Computed values

α-BeO, selenium substitutional on oxygen (Se_{O}) by r2SCAN with HSE06 band edges (remark: a further charge may be stable; the carriers may be the host's own; a charge may not be stable) → highest stable charge state 6 e